Calculated properties

Crystal	Space group	Case	Method	Remark	Result
TiCoNi2Al4 intermetallic	P4/mmm	neutral hydrogen in an interstitial position, 32-atom supercell, elemental reference states	PBEsol	-	ΔEf -0.01 eV
W2MoVTe8 (tungsten molybdenum vanadium telluride)	Pmm2	-	PBEsol+DMFT	-	largest paramagnetic-state d-shell local moment at long times 0.648 μB; max. instantaneous d moment 1.994 μB
Ti3GaC (titanium gallium carbide)	Cmmm	neutral interstitial titanium, 30-atom supercell, elemental reference states	LDA	doubtful: it includes the strain energy of another functional's geometry	ΔEf 1.30 eV
Ba3Sr3TiO8 (barium strontium titanium oxide)	C2/m	-	r2SCAN	-	atomic volume 18.6 Å3/atom